Calculated properties

Crystal  Symmetry  Theory  Relative energy vs. the Cm polymorph [meV atom⁻¹]
Zn2SSe  P-4m2  PBEsol  -3.88